## MoCrB<sub>4</sub> in P6/mmm, uniaxially strained by +2.25% along [1-100]
DFT-PBE results
net moment: 0.00 μB per atom

## rutile FeF<sub>2</sub>, (001) in-plane biaxial strain of +1%
hybrid DFT (HSE06) results
net moment: 0.00 μB per atom
observed: FeF2 (amorphous): saturation moment per atom 1.3 μB (film, approximate; saturated at high field, below 21 K, magnetization)

## CsCrTe<sub>2</sub>O<sub>6</sub> in P6<sub>3</sub>mc
DFT (r2SCAN) results
net moment: 0.30 μB per atom

## CoCu in P4/nmm
WC results
net moment: 0.74 μB per atom

## Eu2Zn2P3 in C2/m
PBE+U results
net moment: 2.00 μB per atom

## KCuCl<sub>3</sub> in Pm-3m, using the KCdCl<sub>3</sub> cell parameters
WC results
net moment: 0.00 μB per atom

## Ni
PBEsol+SOC results
net moment: 0.66 μB per atom
observed: saturation moment per atom 0.6 μB (bulk value)

## CsRbFe<sub>4</sub>As<sub>4</sub> in C2/m, AFM, alternating (110) planes
SCAN results
net moment: 0.00 μB per atom

## Co6PtNi in P-6m2
DFT (r2SCAN) results
net moment: 1.49 μB per atom

## FeCl2, sheet, on the lattice of FeBr2
HSE03 results
net moment: 1.33 μB per atom

## AuFeSe2 in Amm2
DFT-PBE results
net moment: 0.83 μB per atom

## DyMn<sub>2</sub>Si<sub>2</sub> in I4/mmm
AM05+U results
net moment: 1.60 μB per atom
observed: saturation moment per atom 1.31 μB (ThCr2Si2 type, powder, 4.2 K, at 20 kOe, Faraday method)

## rhombohedral BiFeO<sub>3</sub>, (0001) in-plane biaxial strain of +0.75%
DFT-PBEsol results
net moment: 0.00 μB per atom
observed: BiFeO3 (perovskite): saturation moment per atom 0.01 μB (in a saturating field, 5 K, weak ferromagnetism of canted antiferromagnet, epitaxial film, SQUID magnetometry)

## V2HfMoSe8 in Cmmm, orthorhombic
DFT-PBE results
net moment: 0.25 μB per atom

## hexagonal AgNiO<sub>2</sub> in P6<sub>3</sub>/mmc
DFT (LDA) results
net moment: 0.10 μB per atom

## V<sub>2</sub>OsO<sub>6</sub> in P4<sub>2</sub>/mnm
PBE+U results
net moment: 0.49 μB per atom

## La2RuAlO6 in P4/mmm
DFT-PBEsol results
net moment: 0.03 μB per atom

## Sc<sub>2</sub>Co<sub>2</sub>Ni in Cmce
DFT-PBE results
net moment: 0.00 μB per atom

## double perovskite Ba<sub>2</sub>CaIrO<sub>6</sub>
PW91 results
remark: not the ground state
net moment: 0.28 μB per atom

## Heusler TmCu2In
DFT-PBEsol results
net moment: 0.37 μB per atom

## MgMnTe<sub>2</sub> in P3m1, using the MgZnTe<sub>2</sub> cell parameters
LDA+U results
net moment: 1.25 μB per atom

## Li4Ag2V3F18 in C2/m
PBE+U results
net moment: 0.11 μB per atom

## RhNiCu in I4mm
DFT-PBE results
net moment: 0.45 μB per atom

## Pb<sub>2</sub>SbVO<sub>6</sub> in P4/mmm
DFT (r2SCAN) results
net moment: 0.18 μB per atom